[r2SCAN] K2SeO4 (space group Pnma, orthorhombic), (001)-oriented surface: VBM depth below vacuum = 5.83 eV
[r2SCAN+rVV10] K2Sn2S5 (space group C2/c), (110) surface: VBM depth below vacuum = 5.39 eV
[r2SCAN] In4SeS5 (space group Pmmn, orthorhombic), (021)-oriented surface: VBM depth below vacuum = 6.36 eV
[r2SCAN] TiLi5As3 (space group C2/c, monoclinic), (100)-oriented surface: VBM depth below vacuum = 4.23 eV
[r2SCAN+D4] C14S4F8 (space group P2_1/c, monoclinic), (10-2)-oriented surface: VBM depth below vacuum = 5.75 eV
[r2SCAN] ZnBe3Se4 (space group I-42m), (102) surface: VBM depth below vacuum = 6.18 eV
[r2SCAN] BaSnS2 (space group P21/c), (010) surface: VBM depth below vacuum = 4.04 eV
[r2SCAN] IrSr3N3 (space group P6_3/m, hexagonal), (0001)-oriented surface: VBM depth below vacuum = 2.92 eV
[r2SCAN] Cd2Si2Sb3P (space group C2, monoclinic), (101)-oriented surface: VBM depth below vacuum = 4.98 eV
[r2SCAN] NaTl2ScF6 (space group Fm-3m), (100) surface: VBM depth below vacuum = 7.08 eV
[r2SCAN+rVV10] C16H12N2ClF (space group P-1, triclinic), (001)-oriented surface: VBM depth below vacuum = 5.36 eV
[r2SCAN+rVV10] BaBi2O6 (space group P-31m), (0001) surface: VBM depth below vacuum = 5.21 eV